GGA-PBEsol predicts that a single Ru atom adsorbed at an A-type, square-microfaceted step of Re(0001) (remark: the same calculation in r2SCAN+rVV10 missed its lab check on barriers) has an energy barrier for adatom hops across the upper terrace of 0.643 eV, a hopping activation energy along the base of the step of 1.212 eV, a descent saddle-point energy for the hop mechanism, relative to the upper-edge adsorption site of 1.167 eV, an Ehrlich–Schwöbel barrier via hopping (saddle-point energy at the step minus that on the terrace) of 0.404 eV, a step-edge exchange barrier for downward transport, referenced to the adatom at the upper edge of 0.766 eV and an Ehrlich–Schwöbel barrier via atomic exchange (saddle-point energy at the step minus that on the terrace) of 0.002 eV. GGA-PBEsol predicts that an isolated Sb atom adsorbed at the B-type ledge of Rh(111) (triangular microfacet geometry) (remark: the same calculation in r2SCAN+rVV10 missed its lab check on barriers) has an energy barrier for adatom hops across the upper terrace of 0.235 eV, a hopping activation energy along the base of the step of 0.643 eV, a descent saddle-point energy for the hop mechanism, relative to the upper-edge adsorption site of 0.705 eV, an Ehrlich–Schwöbel barrier via hopping (saddle-point energy at the step minus that on the terrace) of 0.572 eV, a step-edge exchange barrier for downward transport, referenced to the adatom at the upper edge of 0.548 eV and an Ehrlich–Schwöbel barrier via atomic exchange (saddle-point energy at the step minus that on the terrace) of 0.415 eV. GGA-PBEsol predicts that a single Nb adatom at an A step (with a square microfacet) of Pd(111) (remark: the same calculation in r2SCAN+rVV10 missed its lab check on barriers; the adatom is metastable, as it's lower once it enters or rearranges the surface) has an energy barrier for adatom hops across the upper terrace of 0.073 eV, a hopping activation energy along the base of the step of 0.808 eV, a descent saddle-point energy for the hop mechanism, relative to the upper-edge adsorption site of 1.612 eV, an Ehrlich–Schwöbel barrier via hopping (saddle-point energy at the step minus that on the terrace) of 1.539 eV, a step-edge exchange barrier for downward transport, referenced to the adatom at the upper edge of 0.264 eV and an Ehrlich–Schwöbel barrier via atomic exchange (saddle-point energy at the step minus that on the terrace) of 0.191 eV. r2SCAN+rVV10 gives a single Mg adatom at a B step (with a triangular microfacet) of Ag(111) (remark: this method missed its lab check on barriers) an energy barrier for adatom hops across the upper terrace of 0.039 eV, a hopping activation energy along the base of the step of 0.198 eV, a descent saddle-point energy for the hop mechanism, relative to the upper-edge adsorption site of 0.328 eV, an Ehrlich–Schwöbel barrier via hopping (saddle-point energy at the step minus that on the terrace) of 0.312 eV, a step-edge exchange barrier for downward transport, referenced to the adatom at the upper edge of 0.120 eV and an Ehrlich–Schwöbel barrier via atomic exchange (saddle-point energy at the step minus that on the terrace) of 0.104 eV.